Simulation summary

Task: estimate the r²SCAN result for InO (space group I4/mmm) (at 600 K).
Answer: cubic anharmonic force as a percentage of the harmonic force at classical thermal displacements 25, percentage contribution of four-phonon processes to the scattering of heat-carrying phonons 12 and percentage of κ_lat carried by phonon coherences 3

Task: estimate the r²SCAN result for orthorhombic Sr2BiAlS5 (space group No. 36) (at T = 300 K).
Answer: cubic anharmonic force as a percentage of the harmonic force at classical thermal displacements 19, percentage contribution of four-phonon processes to the scattering of heat-carrying phonons 12 and percentage of κ_lat carried by phonon coherences 13

Q: What does r²SCAN give for CuZnRhO4 (space group Imma) (at 600 K)?
A: The cubic anharmonic force as a percentage of the harmonic force at classical thermal displacements is 23, the percentage contribution of four-phonon processes to the scattering of heat-carrying phonons is 9 and the percentage of κ_lat carried by phonon coherences is 5.

Q: What does r²SCAN give for trigonal Gd2CF2 (space group No. 164) (at T = 600 K)?
A: The cubic anharmonic force as a percentage of the harmonic force at classical thermal displacements is 23, the percentage contribution of four-phonon processes to the scattering of heat-carrying phonons is 12 and the percentage of κ_lat carried by phonon coherences is 11.

Q: What does r²SCAN give for tetragonal Cu2MgO4 (space group No. 88) (at T = 300 K)?
A: The cubic anharmonic force as a percentage of the harmonic force at classical thermal displacements is 14, the percentage contribution of four-phonon processes to the scattering of heat-carrying phonons is 13 and the percentage of κ_lat carried by phonon coherences is 7.

Q: What does r²SCAN give for Gd3FeAlS7 (space group P63) (at 300 K)?
A: The cubic anharmonic force as a percentage of the harmonic force at classical thermal displacements is 19, the percentage contribution of four-phonon processes to the scattering of heat-carrying phonons is 19 and the percentage of κ_lat carried by phonon coherences is 40.

Task: estimate the r²SCAN+U result for orthorhombic MgFeInO4 (space group No. 74) (at T = 600 K).
Answer: cubic anharmonic force as a percentage of the harmonic force at classical thermal displacements 24, percentage contribution of four-phonon processes to the scattering of heat-carrying phonons 7 and percentage of κ_lat carried by phonon coherences 6

Task: estimate the r²SCAN+U result for orthorhombic MnGa2TeO8 (space group No. 65) (at T = 600 K).
Answer: cubic anharmonic force as a percentage of the harmonic force at classical thermal displacements 17, percentage contribution of four-phonon processes to the scattering of heat-carrying phonons 14 and percentage of κ_lat carried by phonon coherences 5

Task: estimate the r²SCAN result for orthorhombic MgSnN2 (at T = 600 K).
Answer: cubic anharmonic force as a percentage of the harmonic force at classical thermal displacements 22, percentage contribution of four-phonon processes to the scattering of heat-carrying phonons 6 and percentage of κ_lat carried by phonon coherences 1

Q: What does r²SCAN give for monoclinic CuZn(SO4)2 (space group No. 14) (at T = 300 K)?
A: The cubic anharmonic force as a percentage of the harmonic force at classical thermal displacements is 13, the percentage contribution of four-phonon processes to the scattering of heat-carrying phonons is 15 and the percentage of κ_lat carried by phonon coherences is 16.

Q: What does r²SCAN+U give for monoclinic Ca5MnO6 (space group No. 12) (at T = 300 K)?
A: The cubic anharmonic force as a percentage of the harmonic force at classical thermal displacements is 14 and the percentage contribution of four-phonon processes to the scattering of heat-carrying phonons is 19.

Q: What does r²SCAN give for monoclinic GaAl2N3 (space group No. 9) (at T = 600 K)?
A: The cubic anharmonic force as a percentage of the harmonic force at classical thermal displacements is 18 and the percentage contribution of four-phonon processes to the scattering of heat-carrying phonons is 4.

Q: What does r²SCAN give for cubic CaY2O4 (space group No. 227) (at T = 600 K)?
A: The cubic anharmonic force as a percentage of the harmonic force at classical thermal displacements is 22, the percentage contribution of four-phonon processes to the scattering of heat-carrying phonons is 7 and the percentage of κ_lat carried by phonon coherences is 7.

Task: estimate the r²SCAN result for Sr2NbWN5 (space group Cmc21) (at 600 K).
Answer: cubic anharmonic force as a percentage of the harmonic force at classical thermal displacements 21, percentage contribution of four-phonon processes to the scattering of heat-carrying phonons 11 and percentage of κ_lat carried by phonon coherences 17

Q: What does r²SCAN+U give for orthorhombic MnV2O5 (space group No. 63) (at T = 600 K)?
A: The cubic anharmonic force as a percentage of the harmonic force at classical thermal displacements is 22, the percentage contribution of four-phonon processes to the scattering of heat-carrying phonons is 12 and the percentage of κ_lat carried by phonon coherences is 15.

Task: estimate the r²SCAN+U result for monoclinic Co3O2F4 (space group No. 14) (at T = 300 K).
Answer: cubic anharmonic force as a percentage of the harmonic force at classical thermal displacements 19, percentage contribution of four-phonon processes to the scattering of heat-carrying phonons 7 and percentage of κ_lat carried by phonon coherences 8

Q: What does r²SCAN give for hexagonal AuGaO2 (space group No. 194) (at T = 300 K)?
A: The cubic anharmonic force as a percentage of the harmonic force at classical thermal displacements is 17, the percentage contribution of four-phonon processes to the scattering of heat-carrying phonons is 11 and the percentage of κ_lat carried by phonon coherences is 1.

Q: What does r²SCAN+U give for monoclinic NiFe2(PO4)2 (space group No. 14) (at T = 600 K)?
A: The cubic anharmonic force as a percentage of the harmonic force at classical thermal displacements is 19, the percentage contribution of four-phonon processes to the scattering of heat-carrying phonons is 12 and the percentage of κ_lat carried by phonon coherences is 18.

Q: What does r²SCAN give for hexagonal NaCe3GeS7 (space group No. 173) (at T = 600 K)?
A: The cubic anharmonic force as a percentage of the harmonic force at classical thermal displacements is 25, the percentage contribution of four-phonon processes to the scattering of heat-carrying phonons is 8 and the percentage of κ_lat carried by phonon coherences is 25.

Task: estimate the r²SCAN+rVV10 result for monoclinic Ga2TeSeS (space group No. 9) (at T = 600 K).
Answer: cubic anharmonic force as a percentage of the harmonic force at classical thermal displacements 26, percentage contribution of four-phonon processes to the scattering of heat-carrying phonons 35 and percentage of κ_lat carried by phonon coherences 11

Task: estimate the r²SCAN+rVV10 result for CsTbCdSe3 (space group Cmcm) (at 600 K).
Answer: cubic anharmonic force as a percentage of the harmonic force at classical thermal displacements 30, percentage contribution of four-phonon processes to the scattering of heat-carrying phonons 25 and percentage of κ_lat carried by phonon coherences 16

Task: estimate the r²SCAN+U result for brownmillerite-type La2Co2O5 (at T = 300 K).
Answer: cubic anharmonic force as a percentage of the harmonic force at classical thermal displacements 19, percentage contribution of four-phonon processes to the scattering of heat-carrying phonons 7 and percentage of κ_lat carried by phonon coherences 20

Task: estimate the r²SCAN+rVV10 result for cubic Ba2AuP (space group No. 225) (at T = 300 K).
Answer: cubic anharmonic force as a percentage of the harmonic force at classical thermal displacements 23, percentage contribution of four-phonon processes to the scattering of heat-carrying phonons 15 and percentage of κ_lat carried by phonon coherences 8

Task: estimate the r²SCAN result for Y4Zr3O12 (space group P1) (at 600 K).
Answer: cubic anharmonic force as a percentage of the harmonic force at classical thermal displacements 19, percentage contribution of four-phonon processes to the scattering of heat-carrying phonons 21 and percentage of κ_lat carried by phonon coherences 47